r2SCAN run on SnGeS3 in P21/c finished: high-frequency dielectric constant ε∞ (r2SCAN) = 7.18
r2SCAN run on Cd5TeSe4 in P3m1 finished: high-frequency dielectric constant ε∞ (r2SCAN) = 6.67
r2SCAN run on TlSbO2 in C2/c finished: high-frequency dielectric constant ε∞ (r2SCAN) = 5.14
r2SCAN run on In3GaAl8P12 in P1 finished: high-frequency dielectric constant ε∞ (r2SCAN) = 8.01
r2SCAN run on LaSiO3F in P-62c finished: high-frequency dielectric constant ε∞ (r2SCAN) = 3.11
r2SCAN run on Bi3SbS6 in P21/m finished: high-frequency dielectric constant ε∞ (r2SCAN) = 11.48
r2SCAN run on NaCuO in I4/mmm finished: high-frequency dielectric constant ε∞ (r2SCAN) = 4.35
r2SCAN run on AgGaSeS in Cc finished: high-frequency dielectric constant ε∞ (r2SCAN) = 6.94